The reaction Li* + PEt3(g) → Li(PEt3)* at a top Li atom (originally bonded to 5 F) on LiF(100) (1.18 nm² cell) was studied in rev-vdW-DF2//r²SCAN+rVV10 (remark: not checked against measurements), where its reaction energy of the ligand uptake step equals -0.46 eV.
The Pd_C defect in diamond (C) (net spin 0 μB at charge +2 and 1 μB at charge +1) was studied in HSE06 (remark: such values missed their lab check), where its spectral width of the emission at T = 0 K (e⁻ capture, initial q = +2) equals 0.23 eV and its emission bandwidth at 0 K for hole capture by a center of charge +1 equals 0.22 eV.
A free-standing 0.81 nm thick (112) film of Pt2Si [I4/mmm, No. 139] (4 atomic layers) was studied in PBEsol + non-self-consistent spin-orbit coupling on rescaled r²SCAN geometries, where its density of states at the Fermi level equals 0.390 states/(eV atom).
Within harmonic transition-state theory on rev-vdW-DF2, the elementary step Ru(CO)5* + * → Ru(CO)4* + CO* on Ru(0001) (remark: this method missed its lab check on barriers; it probably has a faster way to split) is found to have a log10 of the reactive sticking coefficient at 300 °C of 0.0.